Computed values

## Ca₈As₅S in I4̄, Sb substitutional on As (site 2 of 2), 1-in-10 replacement
r²SCAN+SOC results
remark: doubtful: it includes the strain energy of another functional's geometry
ΔE_sub: 0.6 eV

## Hf₃Ru₄Al in R3̄m, Zr substitutional on Hf (14-fold site), 1-in-12 replacement
HSE results
ΔE_sub: 0.2 eV

## Ni₅InSe in P4/mmm, I substitutional on Se, 1-in-4 replacement
PET-OMAD-S (machine-learned potential) results
ΔE_sub: 2.0 eV

## Sn2PtS2Se4 in P3m1, P substituting for S (next to 3 Pt), 1 in 8
SevenNet-0 (machine-learned potential) results
remark: doubtful: it includes the strain energy of another functional's geometry
ΔE_sub: 0.1 eV

## C11b Ti₂Pd, Y substitutional on Ti, 1-in-18 replacement
GGA-PBEsol results
ΔE_sub: 1.0 eV

## Ti₃AlC in R3̄m, Sn substitutional on Al, 1-in-7 replacement
BEEF-vdW results
remark: doubtful: it includes the strain energy of another functional's geometry
ΔE_sub: 0.0 eV

## AgIn₅Te₈ in P4̄2m, Se substitutional on Te (next to 1 Ag and 2 In), 1-in-16 replacement
PET-MAD-S 1.6+D3(BJ) (machine-learned potential) results
ΔE_sub: -0.3 eV

## InAlPAs in I2₁2₁2₁, Ge substitutional on Al, 1-in-8 replacement
r²SCAN results
ΔE_sub: 2.2 eV